First-principles data

[HSE06] LiCoC₄O₄ (space group P4̄3m), B replacing C, 12.5% B doping: calculated largest eigenvalue gap in the neighborhood of the Fermi level = 2.354 eV, calculated energy separation between the highest filled and lowest empty states = 2.265 eV, net magnetic moment of the simulation cell (spin only) = 1 μ_B, maximum site-projected spin moment = 0.585 μ_B
[LDA] (100)-oriented CaP₃ surface (space group C2/m), 7.9-Å-thick slab: calculated energy band gap = 0.00 eV
[r²SCAN+D3(BJ)-ATM] ZrGeO4 (space group I41/a), Cd substituting for Zr, 1 in 4: net magnetic moment of the simulation cell (spin only) = 2 μ_B, maximum site-projected spin moment = 0.268 μ_B
[optB88-vdW] (010)-oriented SrS₃ surface (space group Aea2), 8.1-Å-thick slab: IP = 5.25 eV
[PBEsol] PtSnNb₂S₈, neutral S monovacancy (site 1 of 8) in a sheet, calculated in a cell of 36 atoms: DOS within ~0.4 eV of E_F = 0.325 states/eV per atom
[PBEsol] (101̄0)-oriented Ag₂V₃S₆Se surface (space group P6̄2m), 14.1-Å-thick slab: work function = 4.71 eV
[MACE-MPA-0+D3(BJ) (machine-learned potential)] RuInI6 (space group C2): polycrystalline shear modulus in the Voigt-Reuss-Hill approximation = 7.90 GPa, Young's modulus (Voigt–Reuss–Hill average) = 19.60 GPa, polycrystalline Poisson's ratio ν (Hill average) = 0.241
[rMS-RPBEl] Ba3ScTi2O9 (space group P-3m1), Sn substituting for Ti, 1 in 4: DOS within ~0.4 eV of E_F = 0.564 states/eV per atom, spin polarisation in the vicinity of the Fermi level = -3.74 %, net magnetic moment of the simulation cell (spin only) = 0.223 μ_B, maximum site-projected spin moment = 0.026 μ_B
[HSE06] YRe4Si2 (space group P42/mnm), (001) surface, 10.3 Å film: calculated energy band gap = 0.00 eV
[MACE-MPA-0 (machine-learned potential)] Ta₂Fe₃Co (space group P6₃/mmc): polycrystalline shear modulus in the Voigt-Reuss-Hill approximation = 61.84 GPa, Young's modulus (Voigt–Reuss–Hill average) = 167.1 GPa, C11 = 280.3 GPa, C12 = 141.9 GPa, C13 = 133.6 GPa, C33 = 305.7 GPa
[rVV10] Bi₄Sb₂S₂Te₇ (space group P1), two-dimensional crystal, number of layers: 1 (remark: doubtful): IP = 5.57 eV
[r²SCAN+SOC] Ti5Te (space group Cmmm), (100) surface, 6.0 Å film: work function = 3.80 eV
[HSE06] (112̄0)-oriented CdSnS₂ surface (space group P6₃mc), 10.2-Å-thick slab: electron affinity = 3.53 eV
[r2SCAN] CaZnTeO5 (space group C2/c): enthalpy of formation = -1.90 eV atom⁻¹
[PBEsol] HfFeNi4 (space group R3m): DOS within ~0.4 eV of E_F = 0.966 states/eV per atom, spin polarisation in the vicinity of the Fermi level = -49.20 %, polycrystalline shear modulus in the Voigt-Reuss-Hill approximation = 90.38 GPa, Young's modulus (Voigt–Reuss–Hill average) = 236.2 GPa, highest Gamma-point phonon wavenumber of the calculated cell = 408.4 cm⁻¹, maximum site-projected spin moment = 2.399 μ_B
[r2SCAN] BaCu₂O₄ (space group I4₁/a), neutral Ba monovacancy, calculated in a cell of 28 atoms: calculated largest eigenvalue gap in the neighborhood of the Fermi level = 0.484 eV, calculated energy separation between the highest filled and lowest empty states = 0.000 eV
[PBEsol] RbNa₂Au₃Bi₂ (space group R3̄m), neutral Na monovacancy, 32-atom supercell, referenced to the pure elements (remark: doubtful): energy of formation = 1.15 eV
[MACE-MPA-0 (machine-learned potential)] (100)-oriented Zr₄NiGa surface (space group I422), 10.0-Å-thick slab: surface energy per unit area = 1.80 J/m²
[TASK] Na₅PO₄Te (space group P4/nmm): m_e* = 0.44 m0
[DD-RSH-CAM] Sr₂ScBiO₆ (space group P2₁/c), Ca replacing Sc, 1 in every 4 substituted: calculated energy separation between the highest filled and lowest empty states = 0.000 eV, net magnetic moment of the simulation cell (spin only) = 1 μ_B, maximum site-projected spin moment = 0.166 μ_B
[HSE06] Cs₂UO₄ (space group I4/mmm): lattice constant a = 4.406 Å, cell parameter along the c axis = 15.08 Å, density = 6.440 g cm⁻³, ⟨d_NN⟩ = 2.337 Å, shortest nearest-neighbor distance = 1.889 Å [experiment: a = 4.38, c = 14.79 Å (K2MgF4 type), density = 6.59 g/cm³ (ceramic, 298 K, theoretical density from X-ray lattice parameters, spark plasma sintered sample, powder XRD)]
[PBEsol+DMFT] Mg14CrGa (space group P-6m2): maximum PM-phase persistent d-shell moment = 4.137 μ_B, max. d-shell μ_inst = 4.225 μ_B
[HSE06] D022 VAl₃, Cd replacing vanadium, 1 in every 9 substituted: DOS within ~0.4 eV of E_F = 0.177 states/eV per atom
[PBEsol] Ti₄AlSiC₂ (space group P6̄m2): C33 = 305.3 GPa, C44 = 134.3 GPa, polycrystalline Poisson's ratio ν (Hill average) = 0.191, longitudinal acoustic velocity (polycrystalline average) = 8.699 km s⁻¹, transverse wave speed c_T in a polycrystalline solid = 5.376 km s⁻¹, Debye temperature (elastic) = 748.9 K